Simulation summary

When CaMg$_{5}$As$_{4}$ [P-3m1, #164] is calculated with PET-MAD-S 1.6 (machine-learned potential), the elastic constant C44 is 31.80 GPa, the Poisson's ratio (Hill average) is 0.255, the longitudinal speed of sound in a polycrystal is 5.299 km/s, the transverse speed of sound in a polycrystal is 3.040 km/s and the elastic Debye temperature is 357.6 K. We ran DFT-r2SCAN on Rb$_{3}$VSeTe$_{3}$ [R3m, #160] (keeping the Rb$_{3}$NbSeTe$_{3}$ lattice) and found that its elastic constant C44 is 4.63 GPa. We ran DFT-PBEsol on Mn$_{3}$FePt$_{4}$ [P4/mmm, #123] (remark: not the ground state) and found that its elastic constant C44 is 112.0 GPa, its Poisson's ratio (Hill average) is 0.318, its longitudinal speed of sound in a polycrystal is 4.332 km/s, its transverse speed of sound in a polycrystal is 2.237 km/s and its elastic Debye temperature is 308.6 K. We ran PET-MAD-S 1.6 (machine-learned potential) on Sr3Li2Zn2As4 [P-3m1] and found that its elastic constant C44 is 28.07 GPa, its Poisson's ratio (Hill average) is 0.221, its longitudinal speed of sound in a polycrystal is 4.472 km/s, its transverse speed of sound in a polycrystal is 2.677 km/s and its elastic Debye temperature is 309.4 K. When CoInSn [F-43m, #216] is calculated with DFT-r2SCAN, the elastic constant C44 is 43.47 GPa, the Poisson's ratio (Hill average) is 0.305, the longitudinal speed of sound in a polycrystal is 4.476 km/s, the transverse speed of sound in a polycrystal is 2.369 km/s and the elastic Debye temperature is 294.1 K. When Co$_{3}$IrNi$_{4}$ [P4/mmm, #123] is calculated with MACE-MPA-0 (machine-learned potential), the elastic constant C44 is 144.6 GPa, the Poisson's ratio (Hill average) is 0.289, the longitudinal speed of sound in a polycrystal is 6.020 km/s, the transverse speed of sound in a polycrystal is 3.277 km/s and the elastic Debye temperature is 481.2 K. We ran MACE-MPA-0 (machine-learned potential) on CsCrS$_{2}$O$_{8}$ [P-3, #147] and found that its elastic constant C44 is 17.98 GPa, its Poisson's ratio (Hill average) is 0.222, its longitudinal speed of sound in a polycrystal is 4.319 km/s, its transverse speed of sound in a polycrystal is 2.583 km/s and its elastic Debye temperature is 340.2 K. When Ti3Nb3CN5 [P3m1] is calculated with MACE-MPA-0 (machine-learned potential), the elastic constant C44 is 169.2 GPa, the Poisson's ratio (Hill average) is 0.301, the longitudinal speed of sound in a polycrystal is 8.315 km/s, the transverse speed of sound in a polycrystal is 4.440 km/s and the elastic Debye temperature is 677.3 K. We ran DFT-r2SCAN on BaAu$_{3}$Ni$_{2}$ [P6/mmm, #191] and found that its elastic constant C44 is 55.76 GPa, its Poisson's ratio (Hill average) is 0.333, its longitudinal speed of sound in a polycrystal is 3.634 km/s, its transverse speed of sound in a polycrystal is 1.817 km/s and its elastic Debye temperature is 227.2 K. When NiMgAs [F-43m, #216] is calculated with DFT-r2SCAN, the elastic constant C44 is 43.67 GPa, the Poisson's ratio (Hill average) is 0.319, the longitudinal speed of sound in a polycrystal is 5.389 km/s, the transverse speed of sound in a polycrystal is 2.781 km/s and the elastic Debye temperature is 370.1 K. We ran DFT-r2SCAN on Hg$_{3}$S$_{2}$Te [P6$_{3}$mc, #186] and found that its elastic constant C44 is 10.48 GPa, its Poisson's ratio (Hill average) is 0.381, its longitudinal speed of sound in a polycrystal is 2.983 km/s, its transverse speed of sound in a polycrystal is 1.309 km/s and its elastic Debye temperature is 142.9 K. When ZnPtSn [F-43m, #216] is calculated with DFT-HSE06, the elastic constant C44 is 31.03 GPa, the Poisson's ratio (Hill average) is 0.398, the longitudinal speed of sound in a polycrystal is 3.783 km/s, the transverse speed of sound in a polycrystal is 1.559 km/s and the elastic Debye temperature is 194.8 K.